DFT results

Sc₄TaN₅ (C2/m) / r2SCAN meta-GGA / bulk modulus 240 GPa
Nb₆PtAu (Pm3̄) / r2SCAN meta-GGA / elongation ratio of the Wulff shape 1 / equilibrium morphology flatness 1 / relative area of the most exposed facet family in the Wulff construction 45.4 % / Wulff-averaged surface energy 2.45 J/m² / formation energy ΔEf for a 5 nm crystallite 0.031 eV atom⁻¹ / Wulff shape sphericity Ψ 0.98
Ho3GeTe2 (Fddd) / r²SCAN+rVV10 / E_form -1.5 eV atom⁻¹
Ti₂ON₂ (P1) / HSE06 hybrid DFT / theoretical Eg (direct) 2.14 eV / density ρ 4.48 g cm⁻³ / energy above the convex hull of competing phases 69 meV/atom
Hg8Zn3NiSe12 (P1) / HSE06 hybrid DFT / theoretical bandgap 0.6 eV
ScSiTe₃ (P3̄1m) / r²SCAN with spin-orbit coupling / r²SCAN linear spin-splitting constant α_CBM 0.00 eV Å / r2SCAN Rashba fraction of the CBM spin texture 0.00 % / ΔE_valley (VBM, r2SCAN) 0.000 meV
Ga₂Te₃(010) slab (Cc) / r²SCAN+rVV10 / χ (semilocal DFT) 4.04 eV / semilocal ionisation potential IP = E_vac − EV 4.98 eV
monoclinic Gd₂MoO₆ / r2SCAN meta-GGA / G 55 GPa / modulus of elasticity 142 GPa
Ba₂Nb₂O₇ (Cmc2₁) / HSE06 hybrid DFT / E_form -3.0 eV atom⁻¹
ReGaGe(101) slab (I4mm) / r2SCAN meta-GGA / surface energy σ 2.0 J/m²
Y₂O₂(O₂) (C2/m), compare: mixture / LDA against the same mixture relaxed again / LDA decomposition energy (compound minus competing-phase mixture) -31 meV/atom
Gd₇ScV₈F₄₈ (Fm3̄m) / r²SCAN+U / cell volume per atom 18 Å³/atom
Th₅Pb₄(112̄2) slab (P6₃/mcm) / r2SCAN meta-GGA (remark: on (11−22), next to Th) / NH₃ dissociation barrier relative to the adsorbed molecule at the r2SCAN level 0.66 eV / r²SCAN transition state energy for dissociative chemisorption of NH₃ -0.4 eV / DFT-r2SCAN energy of side-by-side NH₃ dissociation products -2.54 eV
ZrTeSe (P2₁/m) / r²SCAN+rVV10 / density ρ 5.71 g cm⁻³ / energy above the convex hull of competing phases 9 meV/atom / cohesive energy per atom 5.03 eV atom⁻¹
CrNi27Si26 (Pm-3m), (110) surface / r2SCAN meta-GGA / surface energy σ 0.7 J/m²
K₅BaTaP₄(110) slab (Cc) / r2SCAN meta-GGA (remark: may be polar) / surface energy σ 0.4 J/m²